Computed values

NaTa3O8 (space group #59), uniaxially strained by +2.4% along [010] / HSE06@PBE / calculated lowest direct bandgap 5.083 eV
NbP (space group #109), -3% axial strain along [110] at fixed cross-section / DFT (PBEsol) / mean nearest-neighbor separation 2.463 angstrom / shortest center-to-vertex distance in the P coordination polyhedron 2.463 angstrom / longest P–neighbour distance in the first coordination sphere 2.528 angstrom
Ba2LaAg3O6 (space group #123) / DFT (PBEsol) (remark: doubtful) / average DOS within approximately ±0.4 eV of the Fermi level 0.132 states/eV per atom
Nb2Mo3Co2Si (space group #72) / DFT (PBE) / cell volume per atom 14.7 A^3/atom